Calculations on the V_{Ca}^× defect in Ca3InN3 (#176) (28 atoms per supercell) with r2SCAN yield a total magnetic moment per cell of 2 Bohr magnetons and a maximum atom-resolved spin moment of 0.691 Bohr magnetons. With r2SCAN, we obtain for the V_{Ga}^× defect in LaCuGa (#157) (27 atoms per supercell) a mean outward NN displacement Δr around the defect of 0.154 Å and a maximum host-atom displacement Δr_max of 0.286 Å. With rVV10, we obtain for the V_{S}^× defect (next to 1 Hf and 2 Zr) in HfZr3S4Se4 (#156) (36-atom host supercell, chemical potentials taken from the elemental phases) a ΔEf of 3.5 eV. Calculations on Pt substituting for Co (site 2 of 3) in Co3Cu4Al (P3m1) (8.33% Pt) with r2SCAN yield an average DOS within approximately ±0.4 eV of the Fermi level of 0.503 states/eV per atom, a spin polarization around the Fermi energy of -49.51 %, a total magnetic moment per cell of 20.91 Bohr magnetons and a maximum atom-resolved spin moment of 2.015 Bohr magnetons. Calculations on Bi substituting for Sb in AuSnSb (F-43m) (1 in 8) with mBEEF (remark: doubtful: it includes the strain energy of another functional's geometry) yield a substitutional energy of 0.0 eV. With r2SCAN, we obtain for the (110) facet of Ti2InGa (#123) (d_slab = 8.1 Å) an average DOS within approximately ±0.2 eV of the Fermi level of 0.991 states/eV per atom. With HSE06, we obtain for NiCu3 (#123) (remark: doubtful: it includes the strain energy of another functional's geometry) an E_form of 0.1 eV/atom. With rSCAN, we obtain for the (110) facet of Rb2PdH2 (#139) (d_slab = 9.0 Å) a conduction band minimum below the vacuum level of 1.7 eV.